Computed values

gas-phase fragmentation of Ir(CO) into atomic iridium and CO by r2SCAN-D4//ωB97X-D3(BJ) (remark: not checked against measurements) → BDE(0 K) 3.14 eV
removal of OH from gaseous RuO(OH)2 to leave RuO(OH) by CCSD(T)//ωB97X-D3(BJ) (remark: not checked against measurements; some of this molecule's thresholds have a large triples correction; a ground state's spin is unsure) → BDE(0 K) 3.31 eV
gas-phase dissociation Si(NMe2)2(NEtMe) → Si(NMe2)(NEtMe) + NMe2 by B2GP-PLYP-D3(BJ)//ωB97X-D3(BJ) (remark: not checked against measurements) → BDE(0 K) 2.01 eV
gas-phase dissociation TaF4(NHtBu) → TaF3(NHtBu) + F by r2SCAN-D4//ωB97X-D3(BJ) (remark: not checked against measurements) → BDE(0 K) 6.24 eV
gas-phase dissociation Zr(NMe2)2 → Zr(NMe2) + NMe2 by ωB97M-V//ωB97X-D3(BJ) (remark: not checked against measurements; a ground state's spin is unsure; spin-contaminated) → BDE(0 K) 3.75 eV
unimolecular decomposition of SnH2I(g) to SnH2(g) and I(g) by PBE0-D3(BJ)//ωB97X-D3(BJ) (remark: not checked against measurements) → BDE(0 K) 1.86 eV
gas-phase dissociation SiEt(OMe)3 → SiEt(OMe)2 + OCH3 by B2GP-PLYP-D3(BJ)//ωB97X-D3(BJ) (remark: not checked against measurements) → BDE(0 K) 5.22 eV
the gas-phase dissociation InCl(NMe3) → In(NMe3) + Cl by B2GP-PLYP-D3(BJ)//ωB97X-D3(BJ) (remark: not checked against measurements) → BDE(0 K) 4.59 eV
unimolecular decomposition of C2F5Cl(g) to CF2ClCF2(g) and F(g), parent molecule: chloropentafluoroethane by B2GP-PLYP-D3(BJ)//ωB97X-D3(BJ) (remark: not checked against measurements) → BDE(0 K) 5.18 eV
gas-phase dissociation GeMeF2 → GeMeF + F by CCSD(T)//ωB97X-D3(BJ) (remark: not checked against measurements) → BDE(0 K) 3.86 eV
the gas-phase dissociation TiMeF → TiF + CH3 by r2SCAN-D4//ωB97X-D3(BJ) (remark: not checked against measurements) → BDE(0 K) 2.61 eV
unimolecular decomposition of HCHO(g) to HCO(g) and H(g) by CCSD(T)//ωB97X-D3(BJ) (remark: not checked against measurements) → BDE(0 K) 3.73 eV
the gas-phase dissociation Cu(OH)(dmap) → Cu(OH) + dmap, dmap: 1-dimethylamino-2-propoxo by B2GP-PLYP-D3(BJ)//ωB97X-D3(BJ) (remark: not checked against measurements) → BDE(0 K) 2.89 eV
gas-phase dissociation CF3OCF=CF2 → CF3O + C2F3, parent molecule: perfluoro(methyl vinyl ether) by CCSD(T)//ωB97X-D3(BJ) (remark: not checked against measurements) → BDE(0 K) 4.80 eV
the gas-phase dissociation AsHMe2 → AsHMe + CH3 by B2GP-PLYP-D3(BJ)//ωB97X-D3(BJ) (remark: not checked against measurements) → BDE(0 K) 2.63 eV
gas-phase dissociation HNsBu2 → CH3CH2CH(CH3)NHC(CH3)CH2CH3 + H, parent molecule: di-sec-butylamine by B2GP-PLYP-D3(BJ)//ωB97X-D3(BJ) (remark: not checked against measurements) → BDE(0 K) 3.72 eV
gas-phase dissociation Si(nPr)Cl → Si(nPr) + Cl by r2SCAN-D4//ωB97X-D3(BJ) (remark: not checked against measurements) → BDE(0 K) 4.49 eV
unimolecular decomposition of GeClBr2(g) to GeClBr(g) and Br(g) by CCSD(T)//ωB97X-D3(BJ) (remark: not checked against measurements) → BDE(0 K) 1.37 eV
removal of CO from gaseous BH(CO) to leave BH by CCSD(T)//ωB97X-D3(BJ) (remark: not checked against measurements) → BDE(0 K) 1.59 eV
the gas-phase dissociation Mo(O)MeCl → MoMeCl + O by B2GP-PLYP-D3(BJ)//ωB97X-D3(BJ) (remark: not checked against measurements) → BDE(0 K) 6.88 eV
gas-phase dissociation RuCp(dmpd) → RuCp + dmpd, dmpd: 2,4-dimethylpentadienyl by ωB97M-V//ωB97X-D3(BJ) (remark: not checked against measurements) → BDE(0 K) 5.07 eV
removal of CO from gaseous MoCl(CO)4 to leave MoCl(CO)3 by ωB97M-V//ωB97X-D3(BJ) (remark: not checked against measurements) → BDE(0 K) 0.96 eV
gas-phase dissociation RhMeCl2 → RhMeCl + Cl by ωB97M-V//ωB97X-D3(BJ) (remark: not checked against measurements; a ground state's spin is unsure) → BDE(0 K) 2.86 eV
the gas-phase dissociation HCOF → FCO + H by r2SCAN-D4//ωB97X-D3(BJ) (remark: not checked against measurements) → BDE(0 K) 4.12 eV
gas-phase dissociation Mg(OH)(OMe) → Mg(OH) + OCH3 by r2SCAN-D4//ωB97X-D3(BJ) (remark: not checked against measurements) → BDE(0 K) 3.77 eV
unimolecular decomposition of AsO2Cl(g) to AsO2(g) and Cl(g) by ωB97M-V//ωB97X-D3(BJ) (remark: not checked against measurements) → BDE(0 K) 2.59 eV
gas-phase dissociation BiPh3 → BiPh2 + Ph by B2GP-PLYP-D3(BJ)//ωB97X-D3(BJ) (remark: not checked against measurements) → BDE(0 K) 2.81 eV
gas-phase dissociation BiMe → Bi + CH3 by ωB97M-V//ωB97X-D3(BJ) (remark: not checked against measurements) → BDE(0 K) 1.82 eV
removal of CO from gaseous MoBr2(CO) to leave MoBr2 by ωB97M-V//ωB97X-D3(BJ) (remark: not checked against measurements) → BDE(0 K) 1.03 eV
removal of CO from gaseous IrBr(CO)2 to leave IrBr(CO) by ωB97M-V//ωB97X-D3(BJ) (remark: not checked against measurements; includes a large, rough spin-orbit shift) → BDE(0 K) 2.24 eV
unimolecular decomposition of BFI(g) to BF(g) and I(g) by B2GP-PLYP-D3(BJ)//ωB97X-D3(BJ) (remark: not checked against measurements) → BDE(0 K) 1.33 eV
the gas-phase dissociation ReO2Cl3 → ReOCl3 + O by ωB97M-V//ωB97X-D3(BJ) (remark: not checked against measurements) → BDE(0 K) 4.20 eV